1. orthorhombic AlLaZn (Pnma), (001) surface plane, film 11.2 angstroms in thickness: HISS density of states N(E) averaged over approximately EF ± 0.2 eV 0.452 states/eV per atom
2. trigonal manganese disulfide (MnS2) (P-3m1): rVV10 density of states N(E) averaged over approximately EF ± 0.2 eV 0.359 states/eV per atom, mean magnitude of the group velocity on the Fermi surface 2.204 10⁵ m/s, electron spin polarization in an energy window around EF -43.30 %, highest spin magnetic moment among all atomic sites 2.850 μB, E_MCA (positive: easy axis, negative: easy plane) -0.034 meV/atom, MAE per unit volume (positive for easy-axis anisotropy) -0.306 MJ/m³; vs experiment: MnS2 (pyrite, Pa-3): ordered moment 5 μB (for Mn)
3. TiNiSi-type GePtTi, (001) surface plane, film 7.5 angstroms in thickness: HSE06 density of states N(E) averaged over approximately EF ± 0.2 eV 0.407 states/eV per atom
4. tetragonal FeTa4Zn (P4/mcc), (101) surface plane, film 5.8 angstroms in thickness: LDA density of states N(E) averaged over approximately EF ± 0.2 eV 1.079 states/eV per atom